Calculated properties

Ge (germanium), Cl_Ge center, optimal growth conditions for doping, Cl at -1.37 eV and Ge at 0 eV on a chemical-potential scale where the pure elements are 0 | r2SCAN with HSE06 band edges (remark: an unsure finite-size correction; not checked against measurements) | formation energy with Fermi level at valence band top (charge +1) 3.32 eV | formation energy with Fermi level at valence band top (charge 0) 3.57 eV | formation energy with Fermi level in mid gap 3.57 eV
clean Ru(0001), surface Ru atom (bonded to H and 9 Ru, and to C of the adsorbate; level with the adsorbate-free surface's top heavy atom; one of 2 alike) beside the adsorbed product of the step ZnEt2 → ZnEt* + Et*, adsorption density 0.99 nm⁻² | r2SCAN on r2SCAN+rVV10 geometries (remark: the product may have lower forms) | Bader charge of Ru (ground state) 0.05 e | Bader charge of Ru (with the core hole, counting its charge) -0.23 e
wurtzite AlN in P63mc, H on N's site, charge -2, H relaxed off the site, like an interstitial beside a vacancy, no free-carrier scattering, 1e20 defects/cm³ | r2SCAN + T-matrix and Boltzmann transport (remark: this method missed its lab check on dopants that give free carriers; its structure depends on the supercell's size) | mean phonon-defect scattering rate from the mass change alone (2 THz) 0.024 ns⁻¹ | mean phonon-defect scattering rate from the mass change alone (3 THz) 0.12 ns⁻¹ | mean phonon-defect scattering rate from the mass change alone (4 THz) 0.35 ns⁻¹ | mean phonon-defect scattering rate from the mass change alone (6 THz) 1.6 ns⁻¹ | mean phonon-defect scattering rate from the mass change alone (8 THz) 7.4 ns⁻¹ | mean phonon-defect scattering rate from the mass change alone (12 THz) 6.0 ns⁻¹
amorphous phase of In-Ga-Zn-O with 1:1:2 cation stoichiometry, Zn atom (bonded to 4 O; 3.17 Å from the defect) at an O vacancy (charge 0; the missing O was bonded to 1 Ga and 2 Zn; nearest metals Ga at 1.5 Å, Zn at 1.6 Å, Zn at 1.7 Å, Zn at 3.2 Å and Ga at 3.3 Å) | DFT (r2SCAN) (remark: such values missed their lab check; a learned potential made the glass) | quadrupole coupling C_Q of ⁶⁷Zn -24.4 MHz | field-gradient asymmetry η 0.24
non-crystalline HfO2 with 6.7 surface OH groups per square nanometer, reaction OH* + benzotriazole → C6H4N3* + H2O, 1.19 nm² supercell | HSE06-D3(BJ)//r2SCAN+rVV10 (remark: r2SCAN+rVV10 missed its lab check on barriers; a lower path may exist; one patch of a glass that a learned potential made; other bonds change too) | activation barrier (from the adsorbed state) 0.44 eV | transition-state energy (relative to the separated reactants) -1.27 eV
α-Al2O3 in R-3c, N on O's site next to interstitial H, charge -1, spin 1/2, about C1 symmetry, nucleus: N with 4 Al at 1.82 to 1.89 Å, part of the defect, 3.55 Å from the atom with the most spin | r2SCAN on HSE06 geometries (remark: this charge is never the stable one) | quadrupole coupling eQVzz/h of ¹⁴N -0.56 MHz | net spin on the atom (in its Voronoi cell) -0.001 electrons
amorphous phase of In-Ga-Zn-O with 4:1:1 cation stoichiometry, O vacancy (charge +1; the missing O was bonded to 4 In; nearest metals In at 1.8 Å, In at 2.1 Å, In at 2.2 Å, In at 2.6 Å and In at 3.6 Å) | LAK on r2SCAN geometries (remark: not checked against measurements; a learned potential made the glass; this form is never the stable one in HSE06) | standard deviation of the whole ESR pattern from In, Ga and H hyperfine splittings 205.7 mT | standard deviation of the whole ESR pattern from In, Ga and H hyperfine splittings (without the nucleus that adds most) 62.8 mT | participation ratio of the spin (as a share of a cell of about 170 atoms) 0.063
non-crystalline Si3N4 with surface concentrations [NH2] = 4.3 nm⁻² and [NH] = 4.3 nm⁻², etch step (*N)3Si(NH2) + HF(g) → (*N)2SiF(NH2) + *NH (HF breaking the Si-N back bond, with a neighbouring group of the surface as the proton's relay), four-coordinate Si site, Si-N = 1.72/1.75/1.77/1.77 Å in the initial state, 1.77 Å bond dissociates, 1.16 nm² periodic cell | HSE06-D3(BJ)//r2SCAN+rVV10 (remark: one patch of a glass that a learned potential made; one site of one small amorphous model; the saddle covers only a later part of the step; the surface is metastable, as it has a lower form) | calculated gap of the thin slab with its surface states (at the transition state) 4.34 eV
hydroxyl-terminated β-Ga2O3(010), 5.8 terminal OH and 5.8 bridging OH per nm², reaction O-H* + SnCl4 → O-SnCl3* + HCl (first ligand exchange), 1.37 nm² surface cell | HSE06-D3(BJ)//r2SCAN+rVV10 (remark: not checked against measurements) | adsorption energy before reaction (negative if bound) -1.88 eV | reaction energy (from the separated reactants to the separated products) -0.46 eV | reaction energy (from the separated reactants to the separated products, at the best site found) -1.25 eV | reaction energy (from the separated reactants to the adsorbed products, before desorption) -0.63 eV | desorption energy of the gaseous product 0.17 eV
Y2Au2In intermetallic in No. 127, at the r2SCAN equilibrium geometry | r2SCAN + SOC | mean Fermi velocity 4.37 ×10⁵ m/s
alpha-quartz silicon dioxide, (C_O + Mg_Si) complex, charge 0, spin 1, about C1 symmetry, nucleus: O with 2 Si at 1.61 to 1.62 Å, 2.84 Å from the atom with the most spin | r2SCAN on HSE06 geometries (remark: the ground state is unsure; in a test radical the isotropic part was over 25% off the all-electron value) | isotropic ¹⁷O hyperfine coupling a -7.68 MHz | axial ¹⁷O hyperfine coupling b (A∥ = a + 2b) -3.27 MHz
surface reaction Si(CH3)3_ads → Si(CH3)2_ads + CH3_ads over Mo(110) | r2SCAN+rVV10//rev-vdW-DF2 (remark: not checked against measurements) | reaction energy (each species adsorbed separately) -0.43 eV
amorphous phase of In-Ga-Zn-O with 5:1:6 cation stoichiometry, O atom (bonded to 1 In, 1 Ga and 1 Zn; 3.61 Å from the defect) at interstitial H (charge -1; as a hydroxyl; nearest metals Zn at 2.1 Å, In at 2.4 Å, Zn at 2.5 Å, Zn at 2.6 Å and Zn at 2.9 Å) | LAK on r2SCAN geometries (remark: such values missed their lab check; a learned potential made the glass; the structure isn't a minimum in HSE06; it may ionize in a larger cell; metals trap two of the electrons, and in HSE06 such forms are almost never as stable as charge +1; includes a lasting rearrangement of the glass) | quadrupole coupling C_Q of ¹⁷O 4.89 MHz
wurtzite AlN containing 16.7 at.% erbium relative to total cations, σ = 0, Al40Er8N48 SQS (one configuration), homogeneous P reversal, wurtzite → h-BN-like → inverted wurtzite | DFT-LDA (remark: not checked against measurements) | switching barrier 185.7 meV per formula unit | energy of the reversed state relative to the start, with the dopants left in place 4.1 meV per formula unit | spontaneous polarization (half the charge switched along c) 121.6 μC/cm²
an isolated pair of neutral Ca and Re atoms, lowest electronic state found, classical scattering by the repulsive part of the potential, by centre-of-mass energy | scalar-relativistic LDA (remark: not checked against measurements) | momentum-transfer cross section (at 100 eV) 4.09 Å² | momentum-transfer cross section (at 300 eV) 2.61 Å² | momentum-transfer cross section (at 1000 eV) 1.46 Å² | momentum-transfer cross section (at 3000 eV) 0.769 Å²
elementary step CH2* → CH* + H* on β-Mo2N(001) (Mo/N termination) | harmonic transition-state theory on RPBE//rev-vdW-DF2 | log10 of the forward rate constant in s⁻¹ (200 °C) 12.5 | log10 of the forward rate constant in s⁻¹ (300 °C) 12.5 | log10 of the forward rate constant in s⁻¹ (400 °C) 12.6 | log10 of the backward rate constant in s⁻¹ (300 °C, per site at unit coverages) 7.0
amorphous Ga-Zn oxide (Ga:Zn = 1:5), O atom (neighbours Zn at 1.83 Å (which has 3 O), Zn at 1.89 Å (5 O), Zn at 1.94 Å (4 O); 3.22 Å from the defect) at an O vacancy (charge +2; the missing O was bonded to 4 Zn; nearest metals Zn at 2.3 Å, Zn at 2.7 Å, Zn at 2.8 Å, Zn at 3.4 Å and Zn at 3.7 Å) | LAK on r2SCAN geometries (remark: such values missed their lab check; a learned potential made the glass) | quadrupole coupling C_Q of ¹⁷O 3.23 MHz | field-gradient asymmetry η 0.64
wurtzite AlN co-doped with Ca on 8.33% of cation sites and O on 8.33% of anion sites, fully relaxed Al44Ca4N44O4 supercell, one special quasi-random structure | DFT (PBEsol) (remark: the same calculation in r2SCAN+rVV10 missed its lab check) | electromechanical coupling kt² 10.1 %
[IrCl4(H2O)2] in aqueous solution, octahedral coordination, spin doublet | B3LYP-D4/C-PCM with no outer waters | O-H bond length of the most positive H 0.975 Å | zero-point energy 147.3 kJ/mol | coordination number of Ir 6
Cu_Ti substitutional defect in amorphous Ti42C17N41, average over sites | DFT (r2SCAN) (remark: not checked against measurements; a learned potential made the glass; some hops end in hardly any well; some hops differ from the host atom's; sites were chosen for an easy hop of the host's atom) | activation energy of the vacancy hop relative to Ti's own (barrier difference less binding) -0.99 eV
S at the Σ13 (320) symmetric tilt grain boundary about [001] in fcc Cu, 1 solute atom per 0.69 nm² | DFT (r2SCAN) (remark: only its sign was checked against measurements) | Rice-Wang change in the work of separation per solute atom (negative if embrittling) (solute left where the cleavage finds it) -1.62 eV | change in the work of separation per area (solute left where the cleavage finds it) -0.38 J/m²
CuAu-ordered Ga0.5Al0.5As in No. 115, Mo_Ga center, ordered alloy | DFT (r2SCAN) (remark: this charge state isn't settled) | distance from the Mo atom to its nearest neighbour, As (charge 0) 2.46 Å | displacement of the Mo atom from the lattice site (charge 0) 0.01 Å | distance from the Mo atom to its nearest neighbour, As (charge -1) 2.45 Å | displacement of the Mo atom from the lattice site (charge -1) 0.01 Å
gaseous SnF2(NH2)2, name: diamidodifluorotin | binary-encounter-Bethe (BEB) theory on Hartree-Fock orbitals with an ωB97M-V threshold (remark: not checked against measurements) | total electron-impact ionization cross section at 12 eV 0.110 Å² | total electron-impact ionization cross section at 15 eV 0.604 Å² | total electron-impact ionization cross section at 20 eV 2.09 Å² | total electron-impact ionization cross section at 30 eV 5.14 Å² | total electron-impact ionization cross section at 50 eV 8.13 Å² | total electron-impact ionization cross section at 70 eV 9.16 Å²
dissociative electron ionisation of an isolated AuCl(NH3) molecule giving neutral Au(NH3), Cl⁺ and 2 outgoing electrons | B2GP-PLYP-D3(BJ)//ωB97X-D3(BJ) (remark: not checked against measurements) | thermochemical threshold energy at 0 K 17.23 eV